Relaxed structures from a DFT study of the aqueous cleavage of the Si-N bond of Si(NH2)3-NH2 (a cluster model of silicon nitride) by water; 2 further explicit waters

They can include metastable forms and fragments. Learned potentials proposed many of the starting structures.

The reactants' complex (14 H, 4 N, 3 O and 1 Si atoms, singlet), relaxed in B3LYP-D4 in a continuum of water:
22
pbc="F F F"
N -1.438 -0.369 -0.111
Si -0.14 0.096 -1.164
N -0.906 0.859 -2.494
N 0.979 1.228 -0.471
N 0.833 -1.332 -1.342
O -1.599 0.967 2.379
O 1.198 0.669 2.306
O 1.577 -1.997 1.386
H -2.385 -0.216 -0.458
H -1.382 -1.299 0.304
H -0.36 1.424 -3.14
H -1.683 0.41 -2.976
H 1.961 1.1 -0.716
H 0.75 2.219 -0.558
H 1.721 -1.235 -1.838
H 0.358 -2.166 -1.691
H -1.568 0.522 1.488
H -2.151 0.389 2.926
H 1.168 0.922 1.346
H 0.254 0.747 2.565
H 1.347 -1.818 0.441
H 1.464 -1.121 1.817

The products' complex (14 H, 4 N, 3 O and 1 Si atoms, singlet), relaxed in B3LYP-D4 in a continuum of water:
22
pbc="F F F"
N 1.606 -0.014 -1.195
Si 0.432 -0.032 0.092
N -0.562 -1.482 -0.94
N 1.403 1.523 0.929
N -3.238 0.339 -1.35
O 2.486 -0.781 3.071
O -0.871 1.008 -0.066
O 0.542 -0.949 1.4
H 1.695 -0.797 -1.838
H 2.508 0.439 -1.075
H -0.833 -1.24 -1.897
H -1.418 -1.746 -0.446
H 1.486 2.339 0.316
H 0.895 1.831 1.762
H -3.746 -0.441 -0.925
H -3.124 0.106 -2.339
H 2.346 1.275 1.241
H 2.245 -0.083 3.697
H -1.7 0.709 -0.535
H -3.865 1.146 -1.314
H 0.008 -2.33 -0.993
H 1.704 -0.822 2.405

An intermediate (14 H, 4 N, 3 O and 1 Si atoms, singlet), relaxed in B3LYP-D4 in a continuum of water:
22
pbc="F F F"
N -1.469 0.131 0.002
Si 0.084 0.935 -0.259
N 1.477 -0.09 -0.619
N 0.358 2.576 0.23
N 0.487 0.411 1.745
O -0.32 1.275 -1.915
O -1.746 -2.612 -0.229
O 1.046 -2.86 -0.355
H -1.876 0.218 0.933
H -2.178 0.426 -0.669
H 2.273 -0.032 0.017
H 1.833 0.002 -1.57
H 0.039 3.335 -0.366
H 0.454 2.88 1.194
H 0.45 -0.604 1.877
H 1.416 0.711 2.054
H -0.181 0.817 2.407
H 0.397 1.672 -2.427
H -2.179 -2.77 -1.082
H -1.624 -1.614 -0.181
H 1.194 -1.88 -0.461
H 0.066 -2.927 -0.324

An intermediate (14 H, 4 N, 3 O and 1 Si atoms, singlet), relaxed in B3LYP-D4 in a continuum of water:
22
pbc="F F F"
N 1.284 1.109 1.987
Si 0.128 0.464 0.866
N -0.696 1.47 -0.323
N 1.705 0.425 -0.536
N 0.098 -1.29 0.614
O -1.886 0.13 -2.495
O -0.96 -2.391 -1.694
O -1.243 0.512 1.933
H 0.957 1.563 2.835
H 2.214 1.429 1.731
H -0.125 2.117 -0.864
H -1.482 1.993 0.062
H 2.501 -0.14 -0.226
H 1.396 0.031 -1.428
H 1.008 -1.746 0.534
H 2.077 1.357 -0.741
H -0.607 -1.975 -0.848
H -1.478 0.602 -1.718
H -1.645 -0.807 -2.328
H -1.65 -3.005 -1.402
H -1.165 -0.052 2.714
H -0.43 -1.795 1.326
